{"compound": "YRhIr", "space_group": "Imma", "method": "DFT (r2SCAN)", "shear elastic modulus [GPa]": 80, "modulus of elasticity [GPa]": 210}
{"compound": "rubidium chromium telluride (Rb₄CrTe₃)", "space_group": "Cmcm, #63", "method": "DFT (r2SCAN)", "net spin moment [μ_B/atom]": 0.00}
{"compound": "lithium aluminum vanadium oxide (LiAlV₄O₆)", "space_group": "C2/m, #12", "system": "transition: Néel", "method": "PBE+U linear response", "Weiss temperature from linear-response exchange parameters [K]": -1395}
{"compound": "chromium manganese nitride (Cr₂MnN)", "space_group": "C222₁, #20", "method": "DFT (r2SCAN)", "net spin moment [μ_B/atom]": 0.00}
{"compound": "cesium rubidium cerium iodide (Cs₂RbCeI₆)", "space_group": "I4/m, #87", "method": "r2SCAN+U", "mass per unit volume [g/cm3]": 3.83, "energy relative to the most stable decomposition products [meV atom⁻¹]": 25}
{"compound": "cesium manganese arsenide (CsMnAs)", "space_group": "P4/nmm, #129", "method": "DFT (PBE)", "net spin moment [μ_B/atom]": 0.00}
{"compound": "Sb", "space_group": "P6₃/mmc, #194", "method": "DFT (PBE)", "net spin moment [μ_B/atom]": 0.00}
{"compound": "ZrNiAl2", "space_group": "Cmcm", "method": "DFT (r2SCAN)", "formation enthalpy [eV/atom]": -0.67}